| Formula | Space group | Case | Functional | Remark | Result |
|---|---|---|---|---|---|
| YIn₂AlO₆ | No. 146 | - | DFT (PBEsol) | doubtful | hole mass (harmonic mean over directions) 3.103 m_e |
| Ba₂TiPbO₆ | No. 38 | - | DFT (PBE) | doubtful | hole mass (harmonic mean over directions) 1.357 m_e |
| Ge₂TiZrO₆ | No. 123 | - | DFT (LDA) | doubtful | hole mass (harmonic mean over directions) 1.635 m_e |
| Te₂Nb₂O₉ | No. 43 | - | DFT (PBEsol) | doubtful | hole mass (harmonic mean over directions) 1.468 m_e |
| cubic lead hafnate | - | - | WC | doubtful | hole mass (harmonic mean over directions) 1.703 m_e |
| MgSnGe2O7 | C2 | - | mBJ | doubtful | hole mass (harmonic mean over directions) 2.314 m_e |
| KLaSn₂O₆ | No. 123 | - | WC | doubtful | hole mass (harmonic mean over directions) 2.056 m_e |
| Sr₂ScTaO₆ | No. 25 | - | DFT (LDA) | doubtful | hole mass (harmonic mean over directions) 1.401 m_e |
| Sn₂ZrTiO₆ | No. 99 | - | PW91 | - | hole mass (harmonic mean over directions) 0.543 m_e |
| Al₃V₃N₈ | No. 6 | +1.5% biaxial strain parallel to (100), zero out-of-plane strain | DFT (PBEsol) | - | hole mass (harmonic mean over directions) 2.324 m_e; energy relative to the unstrained cell 5.660 meV/atom; mean in-plane stress, positive in tension 4.895 GPa |
| ZnSn₃O₄ | No. 107 | -1% [001] uniaxial strain | r²SCAN+D3(BJ) | - | hole mass (harmonic mean over directions) 1.018 m_e; energy relative to the unstrained cell 0.198 meV/atom; uniaxial stress, positive in tension -0.389 GPa |
| Rb₂PtC₂ | No. 164 | same cell size and shape as K₂PtC₂ | DFT (LDA) | - | hole mass (harmonic mean over directions) 0.321 m_e |
| ZrTiO4 | I-4m2 | +2% biaxial strain in the (001) plane | WC | - | hole mass (harmonic mean over directions) 2.172 m_e |
| HfZrGe₂O₈ | No. 8 | - | RPBE | doubtful | hole mass (harmonic mean over directions) 4.695 m_e |
| CaS2 | I4/mmm | - | DFT (r2SCAN) | - | hole mass (harmonic mean over directions) 0.778 m_e |
| KMgSb | No. 129 | - | PBEsol+D3(BJ) | doubtful | hole mass (harmonic mean over directions) 0.501 m_e |
| Sn₂Ge₂SeTe₃ | No. 8 | -1.5% [001] uniaxial strain | DFT (PBE) | doubtful: the gap is so narrow that the bands may be inverted | hole mass (harmonic mean over directions) 0.271 m_e |
| ScSbSe2Te | R3m | +2.25% uniaxial strain along [1-100], other dimensions held | DFT (LDA) | - | hole mass (harmonic mean over directions) 0.351 m_e; energy relative to the unstrained cell 3.609 meV/atom; uniaxial stress, positive in tension 1.950 GPa |
| Mg2ZnO3 | P-3m1 | +3% biaxial strain in the (0001) plane | DFT (PBEsol) | doubtful | hole mass (harmonic mean over directions) 1.614 m_e |
| ordered In₀.₈Ga₀.₂P | No. 44 | - | DFT (PBEsol) | - | hole mass (harmonic mean over directions) 0.139 m_e |
| TiSi₅N₈ | No. 166 | - | DFT (r2SCAN) | - | hole mass (harmonic mean over directions) 0.595 m_e |
| Janus SnSSe | P3m1 | -0.5% biaxial strain in the (0001) plane | PBE+D3(BJ) | doubtful | hole mass (harmonic mean over directions) 0.630 m_e |
| In₃Li₅O₄ | No. 6 | - | DFT (PBE) | - | hole mass (harmonic mean over directions) 1.506 m_e |
| Pb₂ZrSnO₆ | No. 8 | +2.4% biaxial strain parallel to (001), zero out-of-plane strain | DFT (PBEsol) | doubtful | hole mass (harmonic mean over directions) 1.498 m_e |
| Au₃TaS₂Te₂ | No. 35 | biaxial ε∥ = -1.6%, (010) plane | SCAN | - | hole mass (harmonic mean over directions) 0.272 m_e; energy relative to the unstrained cell 3.897 meV/atom; mean in-plane stress, positive in tension -1.420 GPa |
| YAlO₃ (yttrium orthoaluminate) | No. 74 | biaxial ε∥ = +2%, (001) plane | DFT (LDA) | doubtful | hole mass (harmonic mean over directions) 1.094 m_e |
| LiPTeO₆ | No. 74 | - | DFT (PBEsol) | doubtful | hole mass (harmonic mean over directions) 2.080 m_e |
| Ga₄B₃P₇ | No. 8 | +1.5% [001] uniaxial strain | DFT (PBE) | - | hole mass (harmonic mean over directions) 0.273 m_e; energy relative to the unstrained cell 2.465 meV/atom; uniaxial stress, positive in tension 3.224 GPa |
| ordered Sc₀.₅In₀.₅N | No. 12 | +0.8% [001] uniaxial strain | DFT (PBE) | doubtful: the differences between the cells may be largely numerical noise or rounding | hole mass (harmonic mean over directions) 0.537 m_e |
| SnGeS₃Se | No. 1 | biaxial ε∥ = -1.5%, (001) plane | DFT (LDA) | doubtful | hole mass (harmonic mean over directions) 0.423 m_e |
| Pb₃ZrTi₂O₉ | No. 99 | - | DFT (PBE) | - | hole mass (harmonic mean over directions) 0.622 m_e |
| ordered Sn₀.₅Si₀.₅O₂ | No. 150 | same cell size and shape as GeSiO₄ | DFT (LDA) | - | hole mass (harmonic mean over directions) 0.756 m_e |